{"formula": "germanium impurity diffusion along the Σ7 [-111](321) STGB of FCC gold", "xc": "RPBE", "remark": "the same calculation in r2SCAN missed its lab check", "E_seg relative to the most stable bulk Au site (negative = bound) [eV]": -0.43}